DFT results

We ran MACE-MPA-0 (machine-learned potential) on trigonal CrNb<sub>3</sub>C<sub>2</sub>N<sub>2</sub> (P3m1) and found that its E<sub>form</sub> is -0.4 eV atom⁻¹. When tetragonal Ag<sub>6</sub>GeSO<sub>8</sub> (I4<sub>1</sub>/amd) is calculated with MACE-MPA-0 (machine-learned potential), the E<sub>form</sub> is -0.9 eV atom⁻¹. We ran HSE06 on trigonal MoTi<sub>2</sub>SSe<sub>5</sub> (P3m1) (remark: doubtful: it includes the strain energy of another functional's geometry) and found that its E<sub>form</sub> is -1.0 eV atom⁻¹. We ran PBEsol on Bi5As4Se (Immm) and found that its E<sub>form</sub> is 0.0 eV atom⁻¹. We ran PBEsol on In3PAsSb (Pm) and found that its E<sub>form</sub> is -0.1 eV atom⁻¹. When monoclinic Ba<sub>2</sub>AgGa<sub>2</sub>O<sub>6</sub> (C2/m) is calculated with r2SCAN, the E<sub>form</sub> is -2.1 eV atom⁻¹. When orthorhombic HgBe<sub>3</sub>S<sub>3</sub>Se (Pmm2) is calculated with PBEsol, the E<sub>form</sub> is -0.7 eV atom⁻¹. When orthorhombic AgAlTe<sub>2</sub> (Pna2<sub>1</sub>) is calculated with MACE-MPA-0 (machine-learned potential), the E<sub>form</sub> is -0.4 eV atom⁻¹. We ran SevenNet-0 (machine-learned potential) on LuAg5 (C2/m) and found that its E<sub>form</sub> is -0.1 eV atom⁻¹. When Ti2Co3Cu (R-3m) is calculated with mBEEF (remark: doubtful), the E<sub>form</sub> is -0.3 eV atom⁻¹. We ran PBEsol on monoclinic CaIn<sub>2</sub>I<sub>4</sub> (C2/m) and found that its E<sub>form</sub> is -1.1 eV atom⁻¹. When monoclinic Cd<sub>3</sub>ZnSe<sub>3</sub>Te (Pm) is calculated with LDA (remark: doubtful: it includes the strain energy of another functional's geometry), the E<sub>form</sub> is -0.5 eV atom⁻¹. When tetragonal Zr<sub>2</sub>AuNiCu<sub>2</sub>In<sub>2</sub> (P-4m2) is calculated with r2SCAN+rVV10, the E<sub>form</sub> is -0.4 eV atom⁻¹. When tetragonal FeCoPt<sub>2</sub>Ni<sub>4</sub> (P-4m2) is calculated with r2SCAN, the E<sub>form</sub> is -0.2 eV atom⁻¹. When hexagonal NbAu<sub>2</sub> (P6/mmm) is calculated with OFR2, the E<sub>form</sub> is -0.2 eV atom⁻¹. We ran BEEF-vdW on trigonal HfPd<sub>2</sub>Te<sub>3</sub>Se<sub>3</sub> (P3m1) (remark: doubtful: it includes the strain energy of another functional's geometry) and found that its E<sub>form</sub> is -0.5 eV atom⁻¹.